Compound; System; Theory; Remark; Most negative segregation energy among the sites, from the most stable site in bulk Mo (negative = attractive) [eV]
O in the Σ11 (332) symmetric grain boundary with a [1-10] tilt axis in bcc Mo; solute concentration per unit boundary area: 1.07 nm⁻²; RPBE; the same calculation in r2SCAN missed its lab check; -2.38